First-principles data

According to HSE03, Sn3InGe11C3 (P1) (close pair) has a density of states within about 0.4 eV of the Fermi level of 0.197 states/eV per atom. According to r2SCAN, a neutral Mo vacancy (site 3 of 4) in W2Mo7Pt3 (Pm) (24-atom cell) has a density of states within about 0.4 eV of the Fermi level of 0.816 states/eV per atom. According to r2SCAN+rVV10, Ni substituting for Ta in 1T-TaS2 (P-3m1) (1 in 9) has a density of states within about 0.4 eV of the Fermi level of 0.382 states/eV per atom, a spin polarisation near the Fermi level of -3.31 %, a net spin moment of the cell of 2.117 μB and a largest spin moment on one atom of 1.333 μB. According to HISS, W substituting for Pd in PdAl (P213) (1 in 16) has a density of states within about 0.4 eV of the Fermi level of 0.249 states/eV per atom. At the r2SCAN level, ytterbium arsenide (Fm3̄m) (remark: doubtful) shows a density of states within about 0.4 eV of the Fermi level of 5.059 states/eV per atom. At the vdW-DF2 level, intermetallic La₃Y₂Sn₃ (P6₃/mcm) shows a density of states within about 0.4 eV of the Fermi level of 0.995 states/eV per atom. According to r2SCAN+D3(BJ), a V_Sc× center (8-fold site) in intermetallic Sc₄Rh₂CuZn (R3̄m) (32 atoms per supercell) has a density of states within about 0.4 eV of the Fermi level of 0.612 states/eV per atom. According to mBEEF, Nb₃CoRu₂Si₃ (niobium cobalt ruthenium silicide) (Amm2) has a density of states within about 0.4 eV of the Fermi level of 0.692 states/eV per atom. According to PBEsol, a Cl_N center in ordered Ti₂Sn₀.₅Si₀.₅N (P6̄m2) (1/8 substitution) has a density of states within about 0.4 eV of the Fermi level of 0.623 states/eV per atom. According to HSE06, Gd substituting for Ba (10-fold site) in BaIrO3 (C2/c) (1 in 6) has a density of states within about 0.4 eV of the Fermi level of 0.092 states/eV per atom, a spin polarisation near the Fermi level of -31.78 %, a net spin moment of the cell of 8 μB and a largest spin moment on one atom of 6.957 μB. According to r2SCAN, a Mn_Al center in MoSi2-type AlAu₂ (1/9 substitution) has a density of states within about 0.4 eV of the Fermi level of 0.231 states/eV per atom, a spin polarisation near the Fermi level of 3.29 %, a net spin moment of the cell of 4.098 μB and a largest spin moment on one atom of 3.996 μB. At the LAK level, a Mn_Co center (site 2 of 2) in intermetallic Co₄Pt₅Ni (P4/mmm) (25% Mn-doped) shows a density of states within about 0.4 eV of the Fermi level of 0.691 states/eV per atom, a spin polarisation near the Fermi level of -60.13 %, a net spin moment of the cell of 13.3 μB and a largest spin moment on one atom of 4.003 μB. At the r2SCAN level, a Rh_Al center in B8 aluminum phosphide (1/24 substitution) shows a density of states within about 0.4 eV of the Fermi level of 0.126 states/eV per atom. According to BEEF-vdW, a Hᵢ× center in Ba₄SbS₂ (P2₁/m) (28 atoms per supercell) has a density of states within about 0.4 eV of the Fermi level of 0.470 states/eV per atom. At the HSEsol level, an Au_Ge center in orthorhombic copper germanium selenide (1/5 substitution) shows a density of states within about 0.4 eV of the Fermi level of 0.213 states/eV per atom. At the r2SCAN+rVV10+SOC level, ordered Hf₀.₅Ti₀.₅In₀.₅Al₀.₅ (I4/mmm) shows a density of states within about 0.4 eV of the Fermi level of 0.663 states/eV per atom and an energy of mixing from Ti2InAl and Hf2InAl in the P4/mmm structure of 3.118 meV/atom.